Simulation summary

Q: What does SevenNet-l3i5 (machine-learned potential) give for Zn$_{\mathrm{Ga}}$ (site 1 of 2) in ordered Ga$_{0.5}$Al$_{0.5}$N (space group Cm) (1 in 8)?
A: The energy of substitution is 2.02 eV.

Task: estimate the PBEsol result for Si$_{\mathrm{Ga}}$ (site 3 of 4) in As5 Ga6 Sb1 (space group R3) (1 in 12).
Answer: energy of substitution 1.36 eV

Q: What does r²SCAN+D4+SOC give for Te$_{\mathrm{Bi}}$ in Bi1 Ca1 Cd1 F1 (space group P4/nmm) (1 in 8) (remark: doubtful: it includes the strain energy of another functional's geometry)?
A: The energy of substitution is -0.38 eV.

Q: What does PBE give for Ca$_{\mathrm{Sr}}$ in Ga2 Sr1 (space group P6/mmm) (1 in 8)?
A: The energy of substitution is 0.13 eV.

Task: estimate the SevenNet-0 (machine-learned potential) result for P$_{\mathrm{O}}$ (next to 1 Ir and 2 Pt) in Ir1 O4 Pt1 (space group P-42$_1$m) (1 in 16).
Answer: energy of substitution 3.22 eV

Q: What does PBEsol give for Ga substituting for Si in ZrSiC2 (space group R3m) (1 in 7)?
A: The energy of substitution is 1.59 eV.

Q: What does SCAN give for Zn$_{\mathrm{Li}}$ in Li1 Na2 O4 Sb1 (space group P-6m2) (under -1% of biaxial strain in the (0001) plane (on the ordered crystal's own axes), 1 in 4) (remark: doubtful: it includes the strain energy of another functional's geometry)?
A: The energy of substitution is -0.38 eV.

Q: What does MACE-MPA-0 (machine-learned potential) give for Mo$_{\mathrm{Re}}$ in Re1 Ru3 (space group P6$_3$/mmc) (1 in 6)?
A: The energy of substitution is 0.02 eV.

Q: What does WC give for Te$_{\mathrm{P}}$ in As1 B2 In1 P2 (space group I-4m2) (1 in 10) (remark: doubtful: it includes the strain energy of another functional's geometry)?
A: The energy of substitution is 1.87 eV.

Q: What does MACE-MPA-0 (machine-learned potential) give for P$_{\mathrm{N}}$ in B1 C2 N1 (space group P222$_1$) (under -0.8% of biaxial strain in the (010) plane, 1 in 8)?
A: The energy of substitution is 4.55 eV.

Task: estimate the LDA result for Sn$_{\mathrm{Mg}}$ in Mg2 O3 Zn1 (space group P-3m1) (under +1.2% of biaxial strain in the (0001) plane ({111} on the underlying cubic axes), 1 in 8).
Answer: energy of substitution 6.24 eV

Q: What does PBEsol give for Ge substituting for Si in HfVSi (space group P4/nmm) (1 in 8)?
A: The energy of substitution is 0.29 eV.

Task: estimate the SevenNet-0+D3(BJ) (machine-learned potential) result for In substituting for Sn in TiSnS4 (space group P3m1) (1 in 4).
Answer: energy of substitution 0.29 eV

Q: What does PBEsol give for As$_{\mathrm{Si}}$ in fluorite-type NiSi$_2$ (1 in 16)?
A: The energy of substitution is 0.85 eV.

Task: estimate the LDA result for Te$_{\mathrm{S}}$ (next to 1 Sn and 2 Zr) in S4 Sn1 Zr1 (space group P2/m) (1 in 16) (remark: doubtful: it includes the strain energy of another functional's geometry).
Answer: energy of substitution 0.99 eV

Q: What does PET-OMat-S+D3(BJ) (machine-learned potential) give for Bi$_{\mathrm{Zr}}$ in O3 Sr1 Zr1 (space group Imma) (1 in 6)?
A: The energy of substitution is 8.02 eV.

Task: estimate the LDA result for P$_{\mathrm{Se}}$ in Mo1 S1 Se1 Te2 W1 (space group P3m1) (1 in 4) (remark: doubtful: it includes the strain energy of another functional's geometry).
Answer: energy of substitution 0.88 eV

Q: What does PET-OMat-S (machine-learned potential) give for Mo$_{\mathrm{Hf}}$ (site 2 of 3) in C1 Hf1 N1 Ta1 (space group P1) (1 in 6)?
A: The energy of substitution is 2.03 eV.

Task: estimate the PBEsol result for Al$_{\mathrm{Hg}}$ (site 1 of 2) in ordered Mg$_{0.2}$Hg$_{0.8}$Te (space group F222) (1 in 12).
Answer: energy of substitution -0.03 eV

Task: estimate the TPSS result for B$_{\mathrm{N}}$ (next to 2 Hf and 4 Zr) in ordered Hf$_{0.75}$Zr$_{0.25}$N (space group P4/mmm) (1 in 16) (remark: doubtful: it includes the strain energy of another functional's geometry).
Answer: energy of substitution 2.17 eV

Task: estimate the PBEsol result for I$_{\mathrm{Se}}$ in a sheet of Ge1 Sb2 Se1 Te3 (1 in 4).
Answer: energy of substitution -0.17 eV

Task: estimate the PBEsol result for Ba$_{\mathrm{Sr}}$ in Ni1 O6 Sr2 Te1 (space group I4/m) (1 in 6) (remark: not the ground state; doubtful).
Answer: energy of substitution 0.25 eV

Task: estimate the PBEsol result for Zn substituting for In in InP (space group I-4m2) (under +2% of biaxial strain in the (001) plane, 1 in 16) (remark: doubtful).
Answer: energy of substitution 0.60 eV

Task: estimate the AM05 result for W substituting for Nb (6-fold site) in Nb3B2 (space group P4/mbm) (1 in 18) (remark: doubtful: it includes the strain energy of another functional's geometry).
Answer: energy of substitution 0.44 eV

Task: estimate the PBEsol result for Bi substituting for As (next to 1 Al and 3 Ga) in Ga2AlAs3 (space group Cm) (under -1% of biaxial strain in the (001) plane, 1 in 15).
Answer: energy of substitution 1.21 eV

Q: What does PET-OMat-S (machine-learned potential) give for Ge substituting for As in Al2SbAs (space group P-4m2) (1 in 8)?
A: The energy of substitution is 1.26 eV.

Task: estimate the PBE+D3(BJ) result for Pb$_{\mathrm{Al}}$ (site 2 of 5) in Al7 Cu1 (space group P2/m) (1 in 28) (remark: doubtful: it includes the strain energy of another functional's geometry).
Answer: energy of substitution 1.64 eV

Task: estimate the PBE result for Sb substituting for Mg in MgAl2O4 (space group I41/amd) (1 in 4).
Answer: energy of substitution 8.15 eV

Task: estimate the r2SCAN result for Bi$_{\mathrm{Se}}$ (next to 3 W) in Mo1 S2 Se2 W1 (space group P3m1) (1 in 8) (remark: doubtful: it includes the strain energy of another functional's geometry).
Answer: energy of substitution 2.62 eV

Q: What does WC give for Ge substituting for Al in InAlAsSb (space group R3m) (1 in 7) (remark: doubtful: it includes the strain energy of another functional's geometry)?
A: The energy of substitution is 1.24 eV.

Task: estimate the PBEsol result for Bi$_{\mathrm{Te}}$ in ordered Hg$_{0.75}$Zn$_{0.25}$Te (space group P-43m) (1 in 16) (remark: doubtful).
Answer: energy of substitution 1.18 eV

Task: estimate the r2SCAN result for Cl substituting for F in CaF2 (space group Fm-3m) (1 in 32).
Answer: energy of substitution 3.49 eV